Compound	Space group	Case	Functional	Length of the most stretched W–W bond at 0% tensile strain [angstrom]	Length of the most stretched W–W bond at 1% tensile strain [angstrom]	Length of the most stretched W–W bond at 2.5% tensile strain [angstrom]	Length of the most stretched W–W bond at 5% tensile strain [angstrom]	Length of the most stretched W–W bond at 7.5% tensile strain [angstrom]	Length of the most stretched W–W bond at 10% tensile strain [angstrom]
W	Pm3̄n	A15 phase, under uniaxial tensile stress along [100]	r2SCAN	2.525	2.551	2.588	2.652	2.715	2.778